Calculated properties

## In2GaSb3 (I-4m2)
DFT-HSE06 results
calculated direct band gap: 0.37 eV
calculated energy gap including spin-orbit interaction: 0.11 eV